Calculated properties

Task: estimate the DFT-PBEsol result for Bi1 O8 Sb1 V2 (space group P2).
Answer: min. optical phonon freq. at Γ (imag. as negative) 31.99 cm⁻¹

Q: What does DFT-r2SCAN give for ordered Al₀.₈Ga₀.₂N (space group Immm) (ε_biax = -2.4% in the (001) plane) (remark: without LO-TO splitting)?
A: The ω_max(Γ) is 822 cm⁻¹.

Q: What does DFT-PBEsol give for Hf1 Si1 W1 (space group Pnma)?
A: The E_form is -0.67 eV/atom.

Task: estimate the MACE-MPA-0+D3(BJ) (machine-learned potential) result for GaSeH (space group P1) (remark: doubtful; without LO-TO splitting).
Answer: ω_max(Γ) 4149 cm⁻¹